First-principles data

Q: What does r2SCAN give for Ti$_{3}$Pd$_{5}$ in Ibam?
A: The R(450 nm) is 51 %, the R(550 nm) is 53 %, the R(633 nm) is 51 % and the R(650 nm) is 51 %.